r²SCAN+rVV10 run on NbLa3S5 [R-3, #148] finished: density = 4.79 g cm⁻³, energy above the convex hull of competing phases = 266 meV per atom, cohesive energy per atom = 5.86 eV/atom, electronic DOS g(EF) = 0.28 per eV per atom